Calculated properties

| formula | space group | case | measured | method | theoretical VBM–CBM gap [eV] |
|---|---|---|---|---|---|
| ordered Ge<sub>1.25</sub>Si<sub>1.75</sub>C | Pm | at 15 GPa | - | revTPSS | 0.00 |
| Rb3AlF6 | I4/m | - | - | GW (G₀W₀@HSE06) | 10.70 |
| LaZnAl<sub>2</sub>Ga | I4mm | - | - | r2SCAN-L | 0.00 |
| tetragonal Cd2ZnTi | P4/mmm, no. 123 | - | - | HSE03 | 0.00 |
| C<sub>6</sub>H<sub>4</sub>IN<sub>3</sub> | Fdd2 | - | - | LDA | 2.70 |
| cubic AlN | F-43m | at 12 GPa | AlN (zincblende, F-43m) at ambient pressure: band gap = 5.4 eV (0 K) | DD-PBE0 | 5.10 |
| C<sub>2</sub>CdN<sub>2</sub>Se<sub>2</sub> | P2<sub>1</sub>/c | - | - | RS-DDH+SOC | 4.40 |
| CoPd2PtTe6 | R-3 | at 0.5 GPa | - | rev-vdW-DF2 | 0.00 |
| Hg5Cu3 | P4/mmm | - | - | PBEsol | 0.00 |
| ordered Zn<sub>0.4</sub>Cd<sub>0.6</sub>Se<sub>0.1</sub>S<sub>0.1</sub>Te<sub>0.8</sub> | P1 | - | - | mTASK | 2.15 |
| IrNi<sub>3</sub>Cu<sub>6</sub>Al<sub>2</sub> | P3m1 | - | - | LDA | 0.00 |
| RuPt | Pmma | - | - | LAK | 0.00 |
| C<sub>18</sub>H<sub>14</sub>O<sub>2</sub>Se<sub>2</sub> | P-1 | +3% biaxial strain in the (001) plane, other dimensions held | - | r2SCAN+D3(BJ) | 0.87 |
| MnAu4Zn3 | I4/mmm | - | - | WC | 0.00 |
| Ni5Pd | P4/mmm | spins ferromagnetic | - | HSE06 | 0.00 |
| Ir<sub>2</sub>Ni | P-3m1 | +0.75% biaxial strain in the (11-20) plane | - | HSE06 | 0.00 |